DFT results

Q: What does r²SCAN give for trigonal ordered Ba0.5Sr0.5AlGe (space group P-3m1)?
A: The average volume of barium atoms by Bader partitioning is 29.9 Å^3, the average volume of strontium atoms by Bader partitioning is 20.7 Å^3, the average volume of aluminum atoms by Bader partitioning is 16.3 Å^3 and the average volume of germanium atoms by Bader partitioning is 39.3 Å^3.

Task: estimate the r²SCAN result for Ba3PtO5 (space group P4/mbm).
Answer: ΔHf -2.17 eV per atom

Q: What does r²SCAN give for YAgGa (space group P-62m)?
A: The g(EF) is 0.57 per eV per atom.

Q: What does r²SCAN give for monoclinic CuPt3Rh4 (space group C2/m)?
A: The ħω_p is 4.07 eV, the RMS Fermi velocity is 2.73 ×10⁵ m/s, the ρ0λ product is 8.92 ×10⁻¹⁶ Ω m², the lowest plasma frequency ωp is 3.64 eV, the largest intraband plasma frequency is 4.33 eV and the ρ × λ (best axis) is 8.10 ×10⁻¹⁶ Ω m².

Q: What does r²SCAN give for monoclinic B3K2O8Sb (space group P2_1/c)?
A: The C44 is 26.0 GPa, the C55 is 43.4 GPa, the C66 is 38.0 GPa, the C15 is 24.4 GPa, the C25 is 9.3 GPa and the C35 is 10.4 GPa.

Task: estimate the r²SCAN result for tetragonal Pd2PtTa (space group I-4m2).
Answer: spectral reflectance R(λ) at 450 nm 53 %, spectral reflectance R(λ) at 550 nm 52 %, spectral reflectance R(λ) at 633 nm 52 % and spectral reflectance R(λ) at 650 nm 52 %

Q: What does r²SCAN give for monoclinic Ir3Mg2Zn6 (space group C2/m)?
A: The volume-normalized absorption cross section of a small nanosphere in water (400–700 nm) is 16 μm²/μm³ and the volume-normalized absorption cross section of a small nanosphere in water (700–1350 nm) is 6.3 μm²/μm³.

Q: What does r²SCAN give for orthorhombic Bi2FeSc8 (space group Immm)?
A: The maximum spin moment within an atomic sphere is 0.66 μB.

Task: estimate the r²SCAN result for tetragonal LuRu2Si2 (space group I4/mmm).
Answer: silicon 3p occupation number per atom 2.8 and band center ε_3p − EF of occupied Si states -3.71 eV

Task: estimate the r²SCAN result for tetragonal EuSrTl2 (space group P4/mmm).
Answer: ħω_p 4.28 eV, RMS Fermi velocity 6.48 ×10⁵ m/s, ρ0λ product 18.7 ×10⁻¹⁶ Ω m², lowest plasma frequency ωp 3.87 eV, largest intraband plasma frequency 4.47 eV and ρ × λ (best axis) 17.0 ×10⁻¹⁶ Ω m²

Q: What does r2SCAN+rVV10 give for tetragonal BrFK (space group I4/mmm)?
A: The average volume of potassium atoms by Bader partitioning is 19.4 Å^3, the average volume of bromine atoms by Bader partitioning is 32.7 Å^3 and the average volume of fluorine atoms by Bader partitioning is 16.6 Å^3.

Q: What does r²SCAN give for Y12Ni6In (space group Im-3)?
A: The ħω_p is 1.51 eV, the RMS Fermi velocity is 1.56 ×10⁵ m/s, the ρ0λ product is 37.0 ×10⁻¹⁶ Ω m² and the spin polarization P of the electric current is -12 %.

Q: What does r²SCAN give for orthorhombic Fe6GaNi5 (space group Immm)?
A: The μ0M is 1.70 T and the spin polarisation P(EF) is -52 %.

Task: estimate the r²SCAN result for monoclinic Ir5NiV6 (space group P2/m).
Answer: V 3d partial density of states at the Fermi level per eV per V atom 1.05, Ni 3d partial density of states at the Fermi level per eV per Ni atom 0.42 and Ir 5d partial density of states at the Fermi level per eV per Ir atom 0.35

Q: What does r2SCAN+rVV10 give for tetragonal BaPSc (space group P4/nmm)?
A: The ε2^inter(3 eV) is 6.8 and the ε2^inter(5 eV) is 6.6.

Task: estimate the r2SCAN+rVV10 result for triclinic C4H4B2N20 (space group P-1).
Answer: average volume of carbon atoms by Bader partitioning 9.4 Å^3, average volume of hydrogen atoms by Bader partitioning 4.7 Å^3, average volume of boron atoms by Bader partitioning 1.5 Å^3 and average volume of nitrogen atoms by Bader partitioning 14.2 Å^3

Q: What does r²SCAN give for tetragonal zirconium(IV) fluoride?
A: The ΔHf is -4.04 eV per atom.
When ZrF4 (C2/c) is measured, the formation enthalpy is -445 kcal/mol (single crystal, 298 K).

Q: What does r²SCAN give for monoclinic Cu2NpS4Tl2 (space group C2/m)?
A: The thallium 6s occupation number per atom is 1.9, the barycentre of the filled part of the Tl 6s band referenced to the valence band edge Ev is -5.12 eV, the thallium 6p occupation number per atom is 0.9, the copper 3d occupation number per atom is 9.7, the barycentre of the filled part of the Cu 3d band referenced to the valence band edge Ev is -2.29 eV and the neptunium 6d occupation number per atom is 2.4.

Task: estimate the r²SCAN result for La3Ru4Ge4 (space group I-43m).
Answer: La-site Vzz -27.5 ×10²¹ V/m², asymmetry parameter of the electric field gradient at La 0.00, abs(CQ) for La 137 MHz, highest La NQR frequency 29.4 MHz, Ru-site Vzz -2.04 ×10²¹ V/m² and asymmetry parameter of the electric field gradient at Ru 0.00

Q: What does r2SCAN+rVV10 give for FrTbZnSe3 (space group Cmcm)?
A: The ΔHf is -1.64 eV per atom.

Task: estimate the r²SCAN result for orthorhombic B4VW2 (space group Immm).
Answer: CIELAB lightness L* 81, CIELAB red-green coordinate a* 1, yellowness (b*) 7 and CIELAB chroma 7

Q: What does r²SCAN give for K2BaPbF8 (space group P2/m)?
A: The hole effective mass at 5° from the c axis is 2.7 mₑ and the mh at 5° to the (100) plane normal is 13 mₑ.

Q: What does r2SCAN+rVV10 give for monoclinic C13H9CoNO5 (space group C2/c)?
A: The abs(CQ) for Co is 103 MHz and the highest Co NQR frequency is 21.6 MHz.

Q: What does r2SCAN+rVV10 give for triclinic C13H9N2O3ReS (space group P-1)?
A: The average electron effective mass is 5.10 mₑ.